1. B2NiRu2 (P4/mbm): r2SCAN meta-GGA unscreened plasma energy of the conduction electrons 3.89 eV, lowest bare plasma energy over all polarisations 3.79 eV, plasmonic FOM (−Re ε/Im ε) at 633 nm 0.27, fraction of incident sunlight absorbed by an opaque specimen 35 %, daylight transmittance of a 10 nm film 14 %, hyperbolic bandwidth 0.00 eV
2. MgIn5 (Cmmm): r2SCAN meta-GGA unscreened plasma energy of the conduction electrons 8.32 eV, lowest bare plasma energy over all polarisations 7.82 eV, lowest plasmon energy ħω_pl 11.30 eV, plasmonic FOM (−Re ε/Im ε) at 633 nm 2.8, fraction of incident sunlight absorbed by an opaque specimen 9 %, daylight transmittance of a 10 nm film 14 %
3. YPd9Ag2 (P4/mmm): r2SCAN meta-GGA unscreened plasma energy of the conduction electrons 4.29 eV, lowest bare plasma energy over all polarisations 3.98 eV, lowest plasmon energy ħω_pl 8.07 eV, plasmonic FOM (−Re ε/Im ε) at 633 nm 0.47, fraction of incident sunlight absorbed by an opaque specimen 35 %, daylight transmittance of a 10 nm film 28 %
4. NbTaW (Cmcm): r2SCAN meta-GGA unscreened plasma energy of the conduction electrons 6.97 eV, lowest bare plasma energy over all polarisations 5.57 eV, lowest plasmon energy ħω_pl 23.06 eV, plasmonic FOM (−Re ε/Im ε) at 633 nm 0.01, fraction of incident sunlight absorbed by an opaque specimen 35 %, daylight transmittance of a 10 nm film 21 %
5. In6SrY5 (Immm): r2SCAN meta-GGA unscreened plasma energy of the conduction electrons 3.50 eV, lowest plasmon energy ħω_pl 12.15 eV, plasmonic FOM (−Re ε/Im ε) at 633 nm 0.03, fraction of incident sunlight absorbed by an opaque specimen 41 %, daylight transmittance of a 10 nm film 17 %, hyperbolic bandwidth 0.00 eV
6. GaBi (Fm-3m): r²SCAN+rVV10 unscreened plasma energy of the conduction electrons 9.80 eV, lowest plasmon energy ħω_pl 14.23 eV, plasmonic FOM (−Re ε/Im ε) at 633 nm 2.4, fraction of incident sunlight absorbed by an opaque specimen 12 %, daylight transmittance of a 10 nm film 15 %, interband ε2 averaged over 800–2500 nm 45
7. Fe2PtTa (I-4m2): r2SCAN meta-GGA unscreened plasma energy of the conduction electrons 4.35 eV, lowest bare plasma energy over all polarisations 4.04 eV, lowest plasmon energy ħω_pl 14.05 eV, fraction of incident sunlight absorbed by an opaque specimen 45 %, daylight transmittance of a 10 nm film 18 %, hyperbolic bandwidth 0.00 eV
8. GePd4Sc2Si (Amm2): r2SCAN meta-GGA unscreened plasma energy of the conduction electrons 3.80 eV, lowest bare plasma energy over all polarisations 2.76 eV, lowest plasmon energy ħω_pl 14.93 eV, fraction of incident sunlight absorbed by an opaque specimen 46 %, daylight transmittance of a 10 nm film 26 %, hyperbolic bandwidth 0.00 eV
9. Ir3Sc2Zr2 (R-3m): r2SCAN meta-GGA unscreened plasma energy of the conduction electrons 4.08 eV, lowest bare plasma energy over all polarisations 3.11 eV, lowest plasmon energy ħω_pl 13.55 eV, fraction of incident sunlight absorbed by an opaque specimen 51 %, daylight transmittance of a 10 nm film 24 %, hyperbolic bandwidth 0.00 eV
10. Rh2Sb2Sc (Pmmn): r2SCAN meta-GGA unscreened plasma energy of the conduction electrons 3.33 eV, lowest bare plasma energy over all polarisations 2.15 eV, lowest plasmon energy ħω_pl 17.32 eV, fraction of incident sunlight absorbed by an opaque specimen 48 %, daylight transmittance of a 10 nm film 29 %, hyperbolic bandwidth 0.00 eV
11. Ag2Br9CaCs3 (P-3m1): r²SCAN+rVV10 unscreened plasma energy of the conduction electrons 1.00 eV, lowest bare plasma energy over all polarisations 0.67 eV, lowest plasmon energy ħω_pl 1.41 eV, width of the transparency window above the plasmon 0.00 eV, fraction of incident sunlight absorbed by an opaque specimen 76 %, daylight transmittance of a 10 nm film 92 %
12. La2MgRh2 (P4/mbm): r2SCAN meta-GGA unscreened plasma energy of the conduction electrons 2.30 eV, lowest bare plasma energy over all polarisations 1.63 eV, lowest plasmon energy ħω_pl 10.85 eV, plasmonic FOM (−Re ε/Im ε) at 633 nm 0.03, fraction of incident sunlight absorbed by an opaque specimen 41 %, daylight transmittance of a 10 nm film 20 %
13. AuSTa5 (F-43m): r2SCAN meta-GGA unscreened plasma energy of the conduction electrons 1.87 eV, lowest plasmon energy ħω_pl 21.38 eV, fraction of incident sunlight absorbed by an opaque specimen 45 %, daylight transmittance of a 10 nm film 22 %, interband ε2 averaged over 800–2500 nm 41
14. Au6Ba2GaSi2 (R-3m): r2SCAN meta-GGA unscreened plasma energy of the conduction electrons 3.26 eV, lowest bare plasma energy over all polarisations 3.08 eV, lowest plasmon energy ħω_pl 10.22 eV, plasmonic FOM (−Re ε/Im ε) at 633 nm 0.17, fraction of incident sunlight absorbed by an opaque specimen 44 %, daylight transmittance of a 10 nm film 33 %
15. S4Sc5Si (I4/m): r2SCAN meta-GGA unscreened plasma energy of the conduction electrons 4.79 eV, lowest bare plasma energy over all polarisations 4.54 eV, lowest plasmon energy ħω_pl 18.88 eV, fraction of incident sunlight absorbed by an opaque specimen 50 %, daylight transmittance of a 10 nm film 48 %, hyperbolic bandwidth 0.00 eV
16. Ba2Sr (I4/mmm): r2SCAN meta-GGA unscreened plasma energy of the conduction electrons 1.98 eV, lowest bare plasma energy over all polarisations 1.78 eV, lowest plasmon energy ħω_pl 3.49 eV, width of the transparency window above the plasmon 0.00 eV, plasmonic FOM (−Re ε/Im ε) at 633 nm 0.74, fraction of incident sunlight absorbed by an opaque specimen 45 %
17. IrLaNiPSn (P4/nmm): r2SCAN meta-GGA unscreened plasma energy of the conduction electrons 3.43 eV, lowest bare plasma energy over all polarisations 3.21 eV, lowest plasmon energy ħω_pl 15.47 eV, fraction of incident sunlight absorbed by an opaque specimen 50 %, daylight transmittance of a 10 nm film 23 %, hyperbolic bandwidth 0.00 eV
18. Pd4Ti2Zn3 (C2/m): r2SCAN meta-GGA unscreened plasma energy of the conduction electrons 2.71 eV, lowest bare plasma energy over all polarisations 1.96 eV, lowest plasmon energy ħω_pl 11.81 eV, fraction of incident sunlight absorbed by an opaque specimen 43 %, daylight transmittance of a 10 nm film 21 %, hyperbolic bandwidth 0.00 eV
19. CaLa5P6 (C2/m): r²SCAN+rVV10 unscreened plasma energy of the conduction electrons 2.40 eV, lowest bare plasma energy over all polarisations 2.31 eV, lowest plasmon energy ħω_pl 10.54 eV, fraction of incident sunlight absorbed by an opaque specimen 69 %, daylight transmittance of a 10 nm film 54 %, hyperbolic bandwidth 0.00 eV
20. Au2Zn (I4/mmm): r2SCAN meta-GGA unscreened plasma energy of the conduction electrons 8.71 eV, plasmonic FOM (−Re ε/Im ε) at 633 nm 2.5, fraction of incident sunlight absorbed by an opaque specimen 16 %, daylight transmittance of a 10 nm film 40 %, hyperbolic bandwidth 0.00 eV, interband ε2 averaged over 800–2500 nm 28
21. Ga2TaV2 (C2/m): r2SCAN meta-GGA unscreened plasma energy of the conduction electrons 3.44 eV, lowest bare plasma energy over all polarisations 2.75 eV, lowest plasmon energy ħω_pl 19.09 eV, fraction of incident sunlight absorbed by an opaque specimen 43 %, daylight transmittance of a 10 nm film 20 %, hyperbolic bandwidth 0.00 eV
22. PuTe2 (P4/nmm): r²SCAN+rVV10 unscreened plasma energy of the conduction electrons 4.14 eV, lowest bare plasma energy over all polarisations 0.47 eV, lowest plasmon energy ħω_pl 16.33 eV, fraction of incident sunlight absorbed by an opaque specimen 53 %, daylight transmittance of a 10 nm film 58 %, hyperbolic bandwidth 0.64 eV
23. CoPtSc2 (P4/mmm): r2SCAN meta-GGA unscreened plasma energy of the conduction electrons 5.61 eV, lowest bare plasma energy over all polarisations 4.84 eV, lowest plasmon energy ħω_pl 12.84 eV, plasmonic FOM (−Re ε/Im ε) at 633 nm 0.03, fraction of incident sunlight absorbed by an opaque specimen 45 %, daylight transmittance of a 10 nm film 37 %
24. FeHfMn (Imma): r2SCAN meta-GGA unscreened plasma energy of the conduction electrons 3.73 eV, lowest bare plasma energy over all polarisations 3.58 eV, lowest plasmon energy ħω_pl 19.02 eV, fraction of incident sunlight absorbed by an opaque specimen 41 %, daylight transmittance of a 10 nm film 14 %, hyperbolic bandwidth 0.00 eV